A (0 0 1) slab of B20 manganese silicide (6.7 Å film) was studied in DFT (PBEsol), where its total magnetic moment per atom equals 0.85 μB per atom. Within DFT (PBEsol), spinel In2MnO4 (remark: not the ground state) is found to have a total magnetic moment per atom of 0.71 μB per atom. A (110) film of FeAl (about 8 Å thick, with Ti for the outermost Al) was studied in DFT (PBEsol), where its total magnetic moment per atom equals 0.26 μB per atom. Within DFT-LDA, MnCoNi2 (space group Pmmm) (remark: not the ground state) is found to have a total magnetic moment per atom of 1.39 μB per atom. Within DFT (PBE), a (1 1 0) slab of tetrataenite (FeNi) (5.3 Å film) is found to have a total magnetic moment per atom of 1.78 μB per atom. Within DFT (PBE), hcp cobalt metal is found to have a total magnetic moment per atom of 1.55 μB per atom. Experimentally, it has a saturation moment per atom of 1.716 μB. Within DFT (PBE), a (1 0 1) slab of Ni2Pd (space group I4/mmm, #139) (10.3 Å film) is found to have a total magnetic moment per atom of 0.59 μB per atom. CuNi (space group C2/m, #12) was studied in DFT (PBEsol), where its total magnetic moment per atom equals 0.13 μB per atom. The (111) surface of bcc Fe (space group Im-3m) (10.5 Å film) was studied in DFT (PBE), where its total magnetic moment per atom equals 2.21 μB per atom. CoCl2 (space group P-3m1) was studied in revPBE, where its total magnetic moment per atom equals 1.00 μB per atom. Within DFT (PBEsol), Co2NiPtB2 (space group Fmm2) is found to have a total magnetic moment per atom of 0.22 μB per atom. A (1 0 0) slab of VHfO4 (space group P-42_1m, #113) (7.0 Å film) was studied in WC, where its total magnetic moment per atom equals 0.17 μB per atom.